Formula  Space group  Case  Method  Remark  ²⁹Si Fermi contact term [MHz]  Anisotropic part b of the silicon-29 hyperfine interaction (where A∥ = a + 2b) [MHz]
4H-SiC  -  complex formed by arsenic incorporated on the silicon sublattice and a vacant carbon site, 4H polytype, charge 0, spin 1/2, on the hexagonal site of Si and the quasi-cubic site of C, about Cs symmetry, nucleus: Si with 4 C at 1.88 to 1.89 Å, 3.05 Å from the atom with the most spin  HSE06  the isotropic part lacks core polarization  -26.6  -2.88
Si  -  tellurium-vacancy complex, charge +1, spin 1/2, about Cs symmetry, nucleus: Si with 4 Si at 2.35 to 2.36 Å, 5.91 Å from the atom with the most spin, mean of 2 alike  r2SCAN on HSE06 geometries  the isotropic part lacks core polarization  -12.4  -2.02
β-Si3N4  P63/m, #176  oxygen interstitial, charge -1, spin 1/2, about Cs symmetry, nucleus: Si with 4 N at 1.72 to 1.74 Å, 2.82 Å from the atom with the most spin, mean of 2 alike  PBEsol on HSE06 geometries  this charge is never the stable one; the isotropic part lacks core polarization  2.45  -0.89
sinoite (Si2N2O)  -  carbon incorporated on the nitrogen sublattice, charge 0, spin 1/2, about C1 symmetry, nucleus: Si with 1 O at 1.63 Å, 2 N at 1.72 to 1.73 Å and 1 C at 1.80 Å, 1.8 Å from the atom with the most spin, mean of 2 alike  HSE06  the isotropic part lacks core polarization  37.0  -1.14
alpha-quartz SiO2  P3221  Mg on Si's site next to N on O's site, charge +1, spin 1, about C1 symmetry, nucleus: Si with 4 O at 1.59 to 1.83 Å, 2.92 Å from the atom with the most spin  r2SCAN on HSE06 geometries  the isotropic part lacks core polarization  -16.0  -1.85